DFT results

## sodium thallium fluoride (NaTlF₄) (P4/mmm)
DFT (r2SCAN) results
electron mass (in the ab plane): 0.45 m_e
electron mass (along c): 0.66 m_e

## cesium niobium chloride (CsNb₄Cl₁₁) (Pmma)
DFT (r2SCAN) results
electron mass (along b): 2.5 m_e
electron mass (along c): 3.5 m_e
electron mass (along a): 12 m_e

## TbSeO₃Cl (Pnma)
DFT (r2SCAN) results
electron mass (along b): 1.7 m_e
electron mass (along c): 9.5 m_e
electron mass (along a): 11 m_e

## silver palladium indium oxide (AgPdInO₄) (Imma)
DFT (r2SCAN) results
electron mass (along b): 0.36 m_e
electron mass (along c): 0.49 m_e
electron mass (along a): 0.74 m_e